compound, case, theory, remark, thermodynamic threshold energy at 0 K [eV]
Ru(OAc)⁺ + OAc⁻ channel in the electron-impact ion-pair dissociation of gas-phase Ru(OAc)₂, -, ωB97M-V//ωB97X-D3(BJ), not checked against measurements, 8.71
gas-phase dissociative ionization e⁻ + GaH3(NMe3) → GaH2(NMe3)⁺ + H + 2 e⁻, -, B2GP-PLYP-D3(BJ)//ωB97X-D3(BJ), not checked against measurements, 8.74
the gas-phase ion-pair formation e⁻ + 4-MeC6H4NH2 → C7H7⁺ (SMILES Cc1cc[c]cc1) + NH2⁻ + e⁻, parent molecule: 4-methylaniline, B2GP-PLYP-D3(BJ)//ωB97X-D3(BJ), not checked against measurements, 11.81
gas-phase dissociative ionization e⁻ + TiCpH3 → TiCpH2 + H⁺ + 2 e⁻, -, r2SCAN-D4//ωB97X-D3(BJ), not checked against measurements, 16.09
gas-phase dissociative ionization e⁻ + AlMe(OAc) → Al(OAc)⁺ + CH3 + 2 e⁻, -, ωB97M-V//ωB97X-D3(BJ), not checked against measurements, 9.69
"process e⁻ + AsH₂(CF₃) → AsH₂⁻ + CF₃ (DEA, gas phase)", -, r2SCAN-D4//ωB97X-D3(BJ), not checked against measurements, 1.36
gas-phase dissociative ionization e⁻ + Nb(NtBu)(OH) → Nb(OH) + NtBu⁺ (rearranged) + 2 e⁻, -, r2SCAN-D4//ωB97X-D3(BJ), not checked against measurements; a ground state's spin is unsure, 11.08
the gas-phase dissociative electron attachment e⁻ + MgH(NEtMe) → Mg(NEtMe) + H⁻, -, r2SCAN-D4//ωB97X-D3(BJ), not checked against measurements, 2.17